First-principles data

Q: What does G0W0@ωB97X-D3(BJ)//ωB97X-D3(BJ) give for gaseous AlMe2(PH3) (name: dimethyl(phosphine)aluminium) (remark: not checked against measurements)?
A: The binding energy of occupied level 7 (counted from the highest, with levels of like energy grouped) is 13.2 eV, the binding energy of occupied level 8 (counted from the highest, with levels of like energy grouped) is 13.5 eV, the binding energy of occupied level 9 (counted from the highest, with levels of like energy grouped) is 13.5 eV, the binding energy of occupied level 10 (counted from the highest, with levels of like energy grouped) is 13.7 eV, the binding energy of occupied level 11 (counted from the highest, with levels of like energy grouped) is 14.6 eV and the binding energy of occupied level 12 (counted from the highest, with levels of like energy grouped) is 14.7 eV.

Task: estimate the G0W0@ωB97X-D3(BJ)//ωB97X-D3(BJ) result for gaseous Fe(CO)3 (name: tricarbonyliron) (remark: not checked against measurements).
Answer: binding energy of occupied level 7 (counted from the highest, with levels of like energy grouped) 14.6 eV, binding energy of occupied level 8 (counted from the highest, with levels of like energy grouped) 14.7 eV, binding energy of occupied level 9 (counted from the highest, with levels of like energy grouped) 15.5 eV, binding energy of occupied level 10 (counted from the highest, with levels of like energy grouped) 16.1 eV, binding energy of occupied level 11 (counted from the highest, with levels of like energy grouped) 16.3 eV and binding energy of occupied level 12 (counted from the highest, with levels of like energy grouped) 18.6 eV

Task: estimate the G0W0@ωB97X-D3(BJ)//ωB97X-D3(BJ) result for gaseous Si2H3 (name: disilenyl radical) (remark: not checked against measurements).
Answer: binding energy of occupied level 7 (counted from the highest, with levels of like energy grouped) 15.7 eV, binding energy of occupied level 8 (counted from the highest, with levels of like energy grouped) 17.8 eV and binding energy of occupied level 9 (counted from the highest, with levels of like energy grouped) 18.3 eV

Q: What does G0W0@ωB97X-D3(BJ)//ωB97X-D3(BJ) give for gaseous Si(NEt2) (name: (diethylamido)silicon) (remark: not checked against measurements)?
A: The binding energy of occupied level 7 (counted from the highest, with levels of like energy grouped) is 13.3 eV, the binding energy of occupied level 8 (counted from the highest, with levels of like energy grouped) is 13.4 eV, the binding energy of occupied level 9 (counted from the highest, with levels of like energy grouped) is 14.0 eV, the binding energy of occupied level 10 (counted from the highest, with levels of like energy grouped) is 14.6 eV, the binding energy of occupied level 11 (counted from the highest, with levels of like energy grouped) is 14.7 eV and the binding energy of occupied level 12 (counted from the highest, with levels of like energy grouped) is 15.3 eV.